Computed values

| Formula | Symmetry | System | Method | Remark | Result |
|---|---|---|---|---|---|
| GeSi₃ | R3m | - | GFN1-xTB (tight binding) | - | lowest zone-centre optic mode frequency (negative when imaginary) 79.57 cm-1 |
| Ge₂SbGaTe₅ | P3m1 | - | vdW-DF-C09 | - | density of states N(E) averaged over approximately EF ± 0.2 eV 0.260 states/eV per atom |
| Be5Fe2Al4 | C2/m | -3.6% biaxial strain in the (001) plane | DFT-PBE | - | density of states N(E) averaged over approximately EF ± 0.4 eV 0.379 states/eV per atom; average in-plane normal stress (+ tensile, − compressive) -12.71 GPa |
| CrInBr₃ | P2₁/c | -1% isotropic strain within the (001) plane | rev-vdW-DF2 | doubtful: the gap is so narrow that the bands may be inverted | conduction-band effective mass 1.12 m_0 |